Computed values

Within ωB97X-D3(BJ), the transition state of the gas-phase protolysis AlH(CH3)2 + PH3 → Al(CH3)2(PH2) + H2 (singlet path) is found to have a forming H-H bond distance of 1.13 Å and a Mayer bond order (MBO) of the H–H bond being formed of 0.30.

Within ωB97X-V, the complex of MoH₂Cl₃ with AlH₂Cl formed when MoHCl₄ and AlH₃ exchange ligands in the gas phase (multiplicity = 2) is found to have an interatomic distance of the additional H···H contact between the reactants of 1.00 Å, a Mayer bond order of the additional H–H bond between the two reactants of 0.38, a sum of Hirshfeld charges on the atoms of the first reactant of -0.13 e and an α minus β electron population on the first reactant's atoms of 1.00.

the gas-phase oxidative-addition pathway from Ir(CH₂CHCH₂)(CO)₃ + H₂ to IrH₂(CH₂CHCH₂)(CO)₃ was studied in ωB97X-D3(BJ), where its distance between the formerly bonded H atoms in the product equals 2.11 Å, its Mayer bond index of the former H–H bond in the product equals 0.04, its d(Ir–H) of the new bond in the product equals 1.61 Å, its Mayer bond order (MBO) of the newly formed Ir–H bond in the product equals 0.80 and its Hirshfeld atomic charge q(Ir) in the product equals 0.06 e.

the transition state of the gas-phase protolysis SiH(N(CH3)2)(OCH3)2 + CH3OH → Si(N(CH3)2)(OCH3)3 + H2 (on the singlet surface) was studied in ωB97X-D3(BJ), where its forming H-H bond distance equals 1.12 Å and its Mayer bond order (MBO) of the H–H bond being formed equals 0.39.